compound & space group & case & theory & surface energy σ [J/m²] \\
\hline
RbCuS & P63/mmc & (11-24) surface & r²SCAN & 0.28 \\
KLiMgSiS4 (100) & I-4, no. 82 & - & r2SCAN+rVV10 & 0.57 \\
GaSi4As & P63mc & (11-20) surface & r2SCAN+rVV10 & 1.40 \\
Cs2TiTe3 (111) & Cmcm, no. 63 & - & r2SCAN+rVV10 & 0.24 \\